Simulation summary

| crystal | space group | system | experiment | theory | remark | EA [eV] |
|---|---|---|---|---|---|---|
| lanthanum iodide (LaI3) | #148 | nanosheet, N = 2 layers | - | r²SCAN+D3(BJ) | - | 3.6 |
| KSr2AsI2 | #187 | (11-20) surface, thickness t = 6.7 Å | - | GGA-PBEsol | - | 2.4 |
| ordered Hf0.5Zr0.5O2 | #4 | (0 0 1) surface, thickness t = 5.2 Å | - | WC | - | 1.0 |
| ordered Sn0.5Ge0.5Se | - | nanosheet | - | GGA-PBE | doubtful | 3.7 |
| PbSnSeTe | #160 | (11-20) surface, thickness t = 4.5 Å | - | GGA-PBE | - | 3.6 |
| BeTe | F-43m | (110) surface, 7.9 Å film | - | LAK | - | 3.1 |
| ordered W0.5Mo0.5S2 | #51 | nanosheet, N = 3 layers | - | PBE+D3(BJ) | - | 4.3 |
| Mg2Pt3O8 | R-3m | (0001) surface, 14.5 Å film | - | HSEsol | - | 5.2 |
| baddeleyite-type hafnium oxide | - | (0 0 1) surface, thickness t = 10.3 Å | HfO2 (phase not stated): electron affinity 2.7 eV | LAK | - | 3.3 |
| trigonal tellurium | #152 | (0001) surface, thickness t = 6.0 Å | Te (P3121): electron affinity 4.44 eV (298 K) | GGA-PBE | - | 5.1 |
| B1 lead sulfide | - | (0 0 1) surface, thickness t = 6.0 Å | PbS (Fm-3m): electron affinity 4.6 eV (300 K) | GGA-PBE | - | 2.8 |
| chalcopyrite copper indium sulfide | #122 | (1 1 0) surface, thickness t = 9.9 Å | CuInS2 (chalcopyrite, I-42d): electron affinity 4.04 eV | GGA-PBE | - | 4.5 |
| ZrSeS | - | nanosheet | - | GGA-PBE | - | 5.3 |
| R-niobium pentoxide | #12 | (1 0 0) surface, thickness t = 19.5 Å | Nb2O5 (phase not stated): electron affinity 4.25 eV (from conduction band minimum versus vacuum) | GGA-PBE | - | 4.5 |
| black orthorhombic cesium lead iodide | - | (0 1 0) surface, thickness t = 9.8 Å | - | HSEsol | - | 2.9 |
| 2H-tin disulfide | #164 | nanosheet, 1 ML | SnS2 (P-3m1): electron affinity 4.24 eV | PBE+D3(BJ) | - | 5.2 |